| crystal | system | method | remark | result |
|---|---|---|---|---|
| breaking of the Sn-O bond in a cluster model of SnO₂, Sn(OH)₃-OSn(OH)₃, on reaction with HF₂⁻ in the aqueous phase | no additional explicit waters, 1 M etchant, path with the incoming group binding the metal first | ωB97M-V/C-PCM//B3LYP-D4 | this method missed its lab check; the metal has fewer neighbors than in many solids, so may react far more easily than its film; the metal may hold too few waters; with so few waters the barrier may be far off; ωB97M-V's barriers on metals are below measured ones; forms with a further bridge, which can be much lower, were left out | Δ‡G at 25 °C (greatest increase from the reactants or any preceding local minimum) 49.9 kJ mol⁻¹; log10 of the Eyring rate constant per bond (s⁻¹) at 25 °C and 1 M etchant 4.1 |
| aqueous oxidation of the Ge-Ge bond of Ge(OGeH3)2(GeH3)-GeH3 (a cluster model of germanium under its native oxide) by H2O2 | 3 additional explicit waters, etchant concentration 1 mol L⁻¹, via a stepwise oxidation mechanism, not the lowest route located | ωB97M-V/SMD//B3LYP-D4 | this method missed its lab check; probably too high, as this functional overestimates saddles with a long O-O bond; ωB97M-V's barriers for Ge and SiGe are far above those from measured etch rates | Δ‡G at 25 °C (greatest increase from the reactants or any preceding local minimum) 139.6 kJ mol⁻¹ |
| aqueous reaction of water with the TiO₂ model cluster TiF₃-OTi(OH)₃ that breaks the Ti–O bond | +3 explicit H2O, pure H2O, hydrolysis | ωB97M-V/C-PCM//B3LYP-D4 | this method missed its lab check; the metal has fewer neighbors than in many solids, so may react far more easily than its film; the metal may hold too few waters; ωB97M-V's barriers on metals are below measured ones; forms with a further bridge, which can be much lower, were left out | Δ‡G at 25 °C (greatest increase from the reactants or any preceding local minimum) 53.2 kJ mol⁻¹; log10 of the reaction rate per bond in 1/s from the Eyring equation for pure water at 25 °C 3.5 |
| the aqueous oxidation of the Si-Si bond of Si(AsH2)(SiH3)(OH)-SiH3 (a cluster model of silicon with arsenic) by H2O2 | 3 further explicit waters, etchant at 1 mol/L, multistep oxidation | PBE0-D3(BJ)/SMD//B3LYP-D4 | this method missed its lab check | Δ‡G at 25 °C (greatest increase from the reactants or any preceding local minimum) 83.7 kJ mol⁻¹; log10 of the Eyring rate constant per bond (s⁻¹) at 25 °C and 1 M etchant -1.9 |